DFT (r2SCAN) gives Ga substituting for Al (3-fold site) in RhAl3 [P63/mmc] (1 in 24) a substitution energy E_sub of 0.41 eV.
hybrid DFT (HSE06) gives a neutral V_Zr center (site 4 of 4) in trigonal Zr8Ga4CN3 [P-3m1] (48-atom simulation cell, with respect to the elemental phases) (remark: doubtful: it includes the strain energy of another functional's geometry) an energy of formation of 3.80 eV.
DFT (PBEsol) predicts that the cubic Mg2NiCu(1 1 0) surface [Fm-3m] (8.7 Å thick) has a specific surface energy of 1.17 J/m².
DFT (PBEsol) gives orthorhombic ordered Sn0.5Si2.5C [Pmm2] a mean density of states in a window of roughly ±0.4 eV centred on E_F of 0.300 states/eV per atom.
DFT (r2SCAN) predicts that the cubic NbMo3(1 1 0) surface [Fm-3m] (8.9 Å thick) has a specific surface energy of 2.90 J/m².
DFT (r2SCAN) predicts that P substituting for S (5-fold site) in CrV2S4 [P-1] (1 in 16) (remark: doubtful: the cells may be in different spin or electronic states, so their differences needn't come from the stated change) has a mean density of states in a window of roughly ±0.4 eV centred on E_F of 0.322 states/eV per atom and a net spin magnetisation per cell of 0.698 μ_B.
r²SCAN+SOC predicts that Cu substituting for Ga in CaRh2GaSi [P4/nmm] (1 in 6) has a mean density of states in a window of roughly ±0.4 eV centred on E_F of 0.338 states/eV per atom.
DFT (PBEsol) gives a neutral V_Ti center (site 1 of 3) in hexagonal Ti7Co3 [P6_3mc] (in the titanium-rich limit, using a cell of 40 atoms) an energy of formation of 2.20 eV.
vdW-DF-cx gives tetragonal BaFe2Se4 [I4/m] (remark: not the ground state; doubtful: it includes the strain energy of another functional's geometry) a formation enthalpy of -0.72 eV atom⁻¹.
DFT (PBEsol) predicts that a Mg_Pt center in L12 Fe3Pt (sublattice concentration 1/8) has a substitution energy E_sub of 1.25 eV.
WC gives Bi substituting for Ta in Sr2TaRuO6 [Fm-3m] (1 in 4) (remark: doubtful: it includes the strain energy of another functional's geometry) a substitution energy E_sub of 9.84 eV.
BLYP predicts that a Nb_Ta center (site 2 of 3) in monoclinic Li2Ta3N5 [C2/m] (5.56% Nb substitution) has a mean density of states in a window of roughly ±0.4 eV centred on E_F of 0.143 states/eV per atom.
PET-OMAD-S (machine-learned potential) predicts that monoclinic Na2LaSbS4 [P2/m] has a G_H of 19.49 GPa, a Young's modulus (Voigt–Reuss–Hill average) of 47.86 GPa, a Γ-point frequency of the computational cell's topmost phonon branch of 241.3 1/cm, a Poisson's ratio (Hill) of 0.228, an aggregate compressional wave velocity V_P of 3.803 km/s and a S-wave velocity of the polycrystalline material of 2.259 km/s.
HSE06+D3 predicts that ReSTe [P-1] has a computed electronic band gap of 1.30 eV.
PET-OMat-S (machine-learned potential) gives Ta3SiGe5 [C2] a cell volume per atom of 16.2 Å³ per atom.
MACE-MPA-0 (machine-learned potential) predicts that cubic ordered Mn3Si0.75Ge0.25 [Pm-3m] has a S-wave velocity of the polycrystalline material of 3.244 km/s and a θ_D from the mean sound velocity of 481.3 K.